Simulation summary

| Compound | System | Functional | Remark | Result |
|---|---|---|---|---|
| zinc blende BN | Zn replacing B, charge +1, 2 unpaired electrons, no free-carrier scattering, 1e20 defects/cm³ | PBEsol (partly with r²SCAN force constants) + T-matrix and Boltzmann transport | the same calculation in r2SCAN missed its lab check on dopants that give free carriers; leaves out scattering by the defect's spin or reorientation; rough, as its spin state depends on the k-points | lattice thermal conductivity at 300 K (with only the defect's mass change) 373 W/(m K) |
| 4H-CSi | Te replacing C, 4H polytype, quasi-cubic (k) C site, neutral, averaged over directions | r²SCAN + T-matrix and Boltzmann transport | this method missed its lab check; rough, as it's largely extrapolated to long waves | lattice thermal conductivity at 300 K (1e21 defects/cm³) 44.1 W/(m K) |
| MgO | Bi replacing Mg, charge +1, no free-carrier scattering | r²SCAN + T-matrix and Boltzmann transport | this method missed its lab check on dopants that give free carriers; the defect's scattering is probably a little low | lattice thermal conductivity at 300 K (1e17 defects/cm³) 53.7 W/(m K); lattice thermal conductivity at 300 K (1e18 defects/cm³) 53.1 W/(m K); lattice thermal conductivity at 300 K (1e19 defects/cm³) 49.0 W/(m K); lattice thermal conductivity at 300 K (1e20 defects/cm³) 32.7 W/(m K); lattice thermal conductivity at 300 K (1e21 defects/cm³) 11.3 W/(m K) |
| zinc blende GeSi | Er replacing Si, ordered model, charge +1, Er relaxed off the site, no free-carrier scattering, 1e20 defects/cm³ | HSE06 (partly with r²SCAN force constants) + T-matrix and Boltzmann transport | the same calculation in r2SCAN missed its lab check on dopants that give free carriers; rough, as its electronic state depends on the k-points; the real, disordered material conducts heat much less well | lattice thermal conductivity at 300 K (free paths limited by boundaries to 20 nm) 6.34 W/(m K); lattice thermal conductivity at 300 K (free paths limited by boundaries to 100 nm) 10.7 W/(m K); lattice thermal conductivity at 300 K (free paths limited by boundaries to 1000 nm) 14.8 W/(m K) |